- Ti8C5 (R-3m), -1% biaxial strain in the (11-20) plane: PBEsol density of states within about 0.4 eV of the Fermi level 0.493 states/eV per atom, energy relative to the unstrained cell 2.964 meV/atom, mean in-plane stress, positive in tension -4.052 GPa